Calculated properties

formula, space group, case, functional, remark, mean electron effective mass [m_e]
Mo2S3Se, -, ultrathin sheet, GLLB-SC, -, 0.46
MgGeO3, R32, +1.2% biaxial strain in the (0001) plane, DFT (PBEsol), -, 0.29
rhombohedral Cl4InNa, R-3m, -, PBEsol+D3(BJ), -, 0.43
monoclinic O2Zr, -, under biaxial strain of -1.5% in the (010) plane, WC, -, 1.20
Al2BP3, P3m1, -, DFT (PBEsol), -, 0.34
orthorhombic N5Ta3, Cmcm, "(001) biaxial strain, ε∥ = -3%, ε⊥ = 0", DFT (PBEsol), -, 0.34
orthorhombic GeO3Zr, Amm2, using the GeSnO3 cell parameters, PW91, -, 0.55
tetragonal O6SnSr2Ti, P4/mmm, P = 8 GPa, DFT (PBEsol), doubtful, 0.61